Formula, Case, Functional, Remark, Charge state with minimum formation energy at the GaN VBM [e], Charge state with the lowest formation energy for EF at the CBM of GaN [e]
"dangling bond on an N atom bonded to two Si and one Ga, near Si3N4/polar-GaN interfaces", depth 1.3 Å in a-Si3N4 from interface 1 with the Ga face (0001) of GaN, HISS, one site in one model; shallow levels aren't counted; the carrier is trapped on other atoms nearby, 1, -1